Calculations on a surface Zr atom (bonded to 6 O, and to Cl of the adsorbate; 1.3 Å below the adsorbate-free surface's top heavy atom; one of 2 alike) beside reacted Cl2 (split into Cl (on O) and Cl (on Zr)) on pristine (-111) facet of m-ZrO2 (at a coverage of 0.75/nm²) with HSE06 ΔSCF on r2SCAN+rVV10 geometries (remark: its lab check passed, but had no case like this; other products may be lower; less sure for a transition metal in a compound) yield a Zr 3d5/2 relative binding energy (substrate line set to zero) of 0.08 eV.